DFT results

According to DFT-r2SCAN, Ba3KSbO6 (R-3c, #167) has a net magnetic moment of 0.0 μB/atom.